Calculated properties

| Formula | Space group | Case | Functional | Remark | Result |
|---|---|---|---|---|---|
| tin ditelluride | Fd3̄m | (001) biaxial strain, ε = -3% | PBE+D3(BJ) | doubtful | strain energy E_s 6.993 meV per atom |
| ordered Mg₀.₅Zn₀.₅O | P3m1 | +3% biaxial strain in (0001), no Poisson relaxation | WC | - | strain energy E_s 20.40 meV per atom; average of the two in-plane principal stresses (tension taken as positive) 8.508 GPa |
| CdZnSSe | Cm | (010) biaxial strain, ε = -3% | Stillinger-Weber (force field) | - | strain energy E_s 17.89 meV per atom; average of the two in-plane principal stresses (tension taken as positive) -4.096 GPa |
| ordered Hf₀.₂₅Zr₀.₇₅N | C2/m | -1.2% axial strain in the [100] direction | PET-OMat-S (machine-learned potential) | - | strain energy E_s 1.634 meV per atom; applied uniaxial stress (σ > 0 for tension) -3.679 GPa |
| anhydrite (calcium sulfate) | - | (100) biaxial strain, ε = +0.5% | PET-OMAD-S (machine-learned potential) | - | strain energy E_s 0.316 meV per atom; average of the two in-plane principal stresses (tension taken as positive) 0.801 GPa |
| paraelectric lithium tantalate | - | -1.5% axial strain in the [11̄00] direction | PBEsol | - | strain energy E_s 1.808 meV per atom; applied uniaxial stress (σ > 0 for tension) -3.672 GPa |
| Hf₃P₂S₃ | P6̄2m | (0001) biaxial strain, ε = +1% | MACE-MPA-0 (machine-learned potential) | - | strain energy E_s 3.202 meV per atom; average of the two in-plane principal stresses (tension taken as positive) 2.651 GPa |
| bridgmanite (magnesium metasilicate) | - | -0.75% axial strain in the [100] direction | rigid-ion Morse (force field) | - | strain energy E_s 0.555 meV per atom; applied uniaxial stress (σ > 0 for tension) -2.765 GPa |
| AlBN₂ | P3m1 | (0001) biaxial strain, ε = -4.5% | PET-OMAD-S (machine-learned potential) | - | strain energy E_s 63.46 meV per atom; average of the two in-plane principal stresses (tension taken as positive) -30.24 GPa |
| ordered Na₀.₄Li₀.₆F | I4/mmm | (001) biaxial strain, ε = +3% | PET-MAD-S 1.6 (machine-learned potential) | - | strain energy E_s 6.596 meV per atom; average of the two in-plane principal stresses (tension taken as positive) 3.223 GPa |
| scandium aluminate perovskite | - | (001) biaxial strain, ε = -2.4% | PBE | - | strain energy E_s 15.32 meV per atom; average of the two in-plane principal stresses (tension taken as positive) -10.71 GPa |
| ordered Ge₀.₇₅Si₀.₂₅ | R3̄m | (0001) biaxial strain, ε = +3% | rev-vdW-DF2 | - | strain energy E_s 18.80 meV per atom; average of the two in-plane principal stresses (tension taken as positive) 4.029 GPa |
| anatase TiO2 | I41/amd | +1% uniaxial strain along [110], other dimensions held | PBE | - | strain energy E_s 0.885 meV per atom; applied uniaxial stress (σ > 0 for tension) 2.855 GPa |
| wurtzite mercury sulfide | - | -2.4% axial strain in the [112̄0] direction | PBE | - | strain energy E_s 2.117 meV per atom; applied uniaxial stress (σ > 0 for tension) -1.033 GPa |
| PdNi3Ag2Sn2 | Pm | +1.5% biaxial strain in the (010) plane, other dimensions held | SevenNet-0 (machine-learned potential) | - | strain energy E_s 5.003 meV per atom; average of the two in-plane principal stresses (tension taken as positive) 3.243 GPa |
| MnAl₂Te₄ (manganese aluminum telluride) | Fmm2 | (001) biaxial strain, ε = -2.4% | MACE-MPA-0 (machine-learned potential) | - | strain energy E_s 7.115 meV per atom; average of the two in-plane principal stresses (tension taken as positive) -1.520 GPa |